DFT results

transition-state theory on RPBE with r2SCAN+rVV10's prefactor gives a single Al adatom on Au(100) (remark: the same calculation in r2SCAN+rVV10 missed its lab check on barriers) a jump rate per path along the easiest diffusion direction at 25 °C of 0.057 s⁻¹, a jump rate per path along the easiest diffusion direction at 100 °C of 39 s⁻¹, a jump rate per path along the easiest diffusion direction at 250 °C of 65000 s⁻¹ and a jump rate per path along the easiest diffusion direction at 400 °C of 4e+06 s⁻¹.

transition-state theory on PBEsol with r2SCAN+rVV10's prefactor gives a single W adatom on Ru(0001) with Au in a quarter of its top layer (remark: not checked against measurements; the added element's arrangement is assumed) a jump rate per path along the easiest diffusion direction at 25 °C of 1.7e-23 s⁻¹, a jump rate per path along the easiest diffusion direction at 100 °C of 2e-16 s⁻¹, a jump rate per path along the easiest diffusion direction at 250 °C of 2.2e-08 s⁻¹ and a jump rate per path along the easiest diffusion direction at 400 °C of 0.00065 s⁻¹.

transition-state theory on PBEsol with r2SCAN+rVV10's prefactor gives a single Ga atom adsorbed on W(110) (remark: the same calculation in r2SCAN+rVV10 missed its lab check on barriers) a jump rate per path along the easiest diffusion direction at 25 °C of 24000 s⁻¹, a jump rate per path along the easiest diffusion direction at 100 °C of 1e+06 s⁻¹, a jump rate per path along the easiest diffusion direction at 250 °C of 7.4e+07 s⁻¹ and a jump rate per path along the easiest diffusion direction at 400 °C of 7.9e+08 s⁻¹.

transition-state theory on RPBE with r2SCAN+rVV10's prefactor predicts that a single In atom adsorbed on Zn(0001) (remark: the same calculation in r2SCAN+rVV10 missed its lab check on barriers; only a scale, as the barrier is under 3 kT) has a jump rate per path along the easiest diffusion direction at 25 °C of 4.6e+11 s⁻¹, a jump rate per path along the easiest diffusion direction at 100 °C of 5.1e+11 s⁻¹, a jump rate per path along the easiest diffusion direction at 250 °C of 5.7e+11 s⁻¹ and a jump rate per path along the easiest diffusion direction at 400 °C of 6.1e+11 s⁻¹.